| crystal | space group | case | functional | computed band gap [eV] |
|---|---|---|---|---|
| ZrSi7C8 | P3m1 | - | B3LYP | 2.15 |
| ordered GaSe0.5S0.5 | #156 | P3m1 order with 33% unlike pairs | r2SCAN | 1.56 |
| lithium silver chloride (LiAgCl2) | #166 | +1.6% uniaxial strain along [1-100] | HSE06@PBE | 4.14 |
| Pb2SiGeN4 | P3m1 | +2% biaxial strain in the (0001) plane, other dimensions held | HSE06@PBE | 1.32 |